reconstructed variant of OH-bearing amorphous SiO₂, recoil ejection of Si from the surface, kick along the outward normal to the Si atom and not to its ligands, which has 4 Si-O bonds to the surface or its ligands and lies 2.57 Å below the highest atom, 1.45 nm² cell at 0 K; PBEsol on r2SCAN geometries (remark: not checked against measurements; a learned potential made the glass); energy to remove a neutral Si atom to infinity without relaxation 21.32 eV
H-terminated Si(100)-(2×1) (one H per dimer atom), O atom (in C5H6F3O2; bonded to C, and to Si of the surface; accepting an H bond from O) of reacted trifluoroacetylacetone (enol) (turned into C5H6F3O2 (with H from the slab, on Si)), adsorbed at a surface density of 0.85 × 10¹⁴ per cm²; PBEsol ΔSCF on r2SCAN+rVV10 geometries (remark: not checked against measurements; other products may be lower); core-level O 1s binding-energy shift (relative to O bonded to C in gaseous Htfac) -1.22 eV
TaN [P-62m], B trapped at a vacancy of N, B next to 5 Ta; r2SCAN (remark: not checked against measurements); Eb of interstitial B to the vacancy (no ZPE, Eb > 0 for attraction) 4.73 eV; Eb of interstitial B to the vacancy (with ZPE, Eb > 0 for attraction) 4.72 eV
initially bare Rh(111), after adsorbing 5.4 F per nm², removal of one surface atom as RhF3(g), 0.75 nm² cell; r2SCAN+rVV10 (remark: not checked against measurements; an upper bound; its electronic state is in doubt; r2SCAN+rVV10's magnetism here may be an artefact); lowest removal energy found among the sites, with any ligands supplied by the surface 5.86 eV
Al(C₂H₅)I₂ adsorbate on Al/Cu-terminated θ-phase CuAl₂(101); r2SCAN+rVV10//rev-vdW-DF2 (remark: the same calculation in rev-vdW-DF2 missed its lab check on binding energies; some starts fell apart, so it may be short-lived); G_ads (harmonic), 10 Pa, 200 °C -0.72 eV; G_ads (harmonic), 10 Pa, 300 °C -0.45 eV; G_ads (harmonic), 10 Pa, 400 °C -0.18 eV
hexagonal 2H-WSe₂ (P63/mmc) with Se sites 2.08% occupied by Te (6.7×10²⁰ dopants/cm³), layered bulk crystal, periodic neutral dopants, pristine r2SCAN+rVV10 cell, no SOC; TASK on r2SCAN+rVV10 geometries (remark: not checked against measurements); doping-induced valence band edge shift (aligned at the host cores) 0.003 eV; remaining spectral weight at the top of the valence band 100 %; projection of the VBM state onto Te 0.6 %; change in CBM energy due to doping, with the host atom cores as reference -0.016 eV; unfolded spectral weight of the conduction band minimum 99 %; Te contribution to the conduction band minimum 1.3 %
chromium adatom on aluminum (110); transition-state theory on RPBE with r2SCAN+rVV10's prefactor (remark: the same calculation in r2SCAN+rVV10 missed its lab check on barriers; the adatom is metastable, as it's lower once it enters or rearranges the surface); per-path rate constant for hopping in the lowest-barrier direction at 25 °C 46000 s⁻¹; per-path rate constant for hopping in the lowest-barrier direction at 100 °C 1.8e+06 s⁻¹; per-path rate constant for hopping in the lowest-barrier direction at 250 °C 1.1e+08 s⁻¹; per-path rate constant for hopping in the lowest-barrier direction at 400 °C 1.1e+09 s⁻¹
(010)-oriented β-Ga₂O₃ with a hydroxylated surface (terminal OH: 5.8 × 10¹⁴ cm⁻², bridging OH: 5.8 × 10¹⁴ cm⁻²), surface Ga atom (bonded to 5 O, and to Cl of the adsorbate; 1.8 Å below the adsorbate-free surface's top heavy atom) beside the adsorbed product of the step O-H* + AlCl3 → O-AlCl2* + HCl, adsorbed at a surface density of 0.73 × 10¹⁴ per cm²; r2SCAN+rVV10 (remark: the product may have lower forms); minimum Ga–O bond length 1.91 Å; longest Ga–O bond length 2.08 Å; bond length between surface Ga and adsorbate Cl 2.55 Å
amorphous In-Zn oxide (In:Zn = 1:1), Zn atom (bonded to 4 O; 2.78 Å from the defect) at interstitial H (charge -1; as a hydroxyl; nearest metals Zn at 2.5 Å, In at 2.6 Å, In at 2.8 Å, Zn at 2.8 Å and In at 3.5 Å); r2SCAN (remark: not checked against measurements; a learned potential made the glass; it may ionize in a larger cell; metals trap two of the electrons, and in HSE06 such forms are almost never as stable as charge +1; includes a lasting rearrangement of the glass; without the cell's charged background, about 0.2 eV higher per unit of positive charge; with the core hole its sign may differ); Zn 1s binding energy shift in the initial-state approximation, relative to the Zn mean in the pristine film -0.10 eV; initial-state chemical shift of the Zn 1s XPS binding energy from the same atom's defect-free value 0.13 eV
rearranged form of amorphous Si3N4 with NH2 and NH, then modified (added HF: 6.9 per nm²), recoil ejection of SiF2(NH2)(NH3) from the surface, kick along the outward normal to the group fragment of 1 Si, 2 F, 2 N and 5 H as a whole, which has 1 Si-N bond to the surface and whose Si lies 1.24 Å below the highest atom, 1.16 nm² cell at 0 K, one trajectory after a recoil of 7.98 eV; r2SCAN molecular dynamics (remark: may be off, as the trajectory didn't conserve energy well; a learned potential made the glass); change in potential energy ΔU at t = 379.7 fs 3.59 eV
an O dangling bond (backed by one Si) near the interface of amorphous SiO2 on monolayer MoS2, 0.8 Å into the amorphous SiO2 from interface 2; HISS (remark: one site in one model; includes a wider rearrangement of the stack; the same calculation in HSE06 missed its lab check); defect level (+1/-1) above the valence band edge of monolayer MoS₂ 0.93 eV
the reactant complex of the gas-phase ligand exchange MoO2F2 + Al(N(CH3)2)3 → MoO2(N(CH3)2)F + Al(N(CH3)2)2F, singlet; PW6B95-D3(BJ)//ωB97X-D3(BJ) (remark: not checked against measurements); 298 K enthalpy referenced to the isolated reactants -156.7 kJ/mol